Computed values

[GGA-PBEsol] Al2MgGeN4 in I-42m, +3% biaxial strain in the (100) plane: computed bandgap = 2.9 eV
[HSE06+BSE] BaTa2O6 (barium metatantalate) in P-31m, +1.6% biaxial strain in the (0001) plane: electron–hole binding energy of the lowest direct excitonic state = 1.053 eV, energy of the first bright exciton = 4.763 eV, 589 nm refractive index with excitonic contributions included = 2.096
[r2SCAN-L] GaAlSc in Cmcm: average volume per atom = 18 Å³/atom
[GGA-PBEsol] VW in Fd-3m, +1.5% biaxial strain in the (111) plane: min. optical phonon freq. at Γ (imag. as negative) = 187.6 cm^-1
[PET-OMat-S (machine-learned potential)] Mn2RuSi in Pmmm: incompressibility = 184 GPa
[HSE] Al3Hf4 in P6/mmm: electronic DOS in a window of about ±0.2 eV centered on the Fermi energy = 0.271 states/eV per atom
[WC] AlNbO4 (aluminum niobate) in F-43m: computed minimum direct energy gap = 5.186 eV
[PET-OMat-S (machine-learned potential)] Ni8Pd in I4/mmm: ΔE_f = 0.0 eV per atom
[r²SCAN] SnGe4Se4Te in R3m, -1.5% biaxial strain in the (0001) plane: length of lattice vector a = 3.968 Å, cell length c = 56.12 Å, density = 5.551 g/cm^3, mean NN distance = 2.685 Å, shortest Se nearest-neighbour distance = 2.635 Å, longest center-to-vertex distance in the Se coordination polyhedron = 3.219 Å
[HSE] MgCu4Sn in F-43m, +2% biaxial strain in the (001) plane: electronic DOS in a window of about ±0.2 eV centered on the Fermi energy = 0.128 states/eV per atom, strain energy = 5.740 meV per atom, average in-plane stress (tensile positive) = 3.023 GPa
[GGA-PBEsol] PbCsSb in R3m: min. optical phonon freq. at Γ (imag. as negative) = 49.47 cm^-1, Tr(κ_L)/3 at room temperature = 0.998 W/m·K, lattice thermal conductivity κ_⊥ (normal to c) at room temperature = 0.946 W/m·K, c-axis lattice thermal conductivity at room temperature = 1.102 W/m·K, average κ_L at room temperature (isotopically pure) = 0.999 W/m·K
[rVV10] Tl3TeI in C2/m: min. optical phonon freq. at Γ (imag. as negative) = 15.88 cm^-1
[PET-OMAD-S+D3(BJ) (machine-learned potential)] SnZrHfS6 in R3, at 2 GPa (remark: without LO-TO splitting): highest-frequency Γ mode without LO–TO splitting = 342 cm^-1
[GGA-PBEsol] LaScO3 (lanthanum scandate) in P63/mmc (remark: without LO-TO splitting): highest-frequency Γ mode without LO–TO splitting = 685 cm^-1
[r²SCAN] ZnAl2Se4 (zinc aluminum selenide) in I-4: Tr(κ_L)/3 at room temperature = 9.021 W/m·K, lattice thermal conductivity κ_⊥ (normal to c) at room temperature = 8.542 W/m·K, c-axis lattice thermal conductivity at room temperature = 9.978 W/m·K, average κ_L at room temperature (isotopically pure) = 9.354 W/m·K
[AM05] In4SSe in C2/m, +2% biaxial strain in the (001) plane: electronic DOS in a window of about ±0.2 eV centered on the Fermi energy = 0.293 states/eV per atom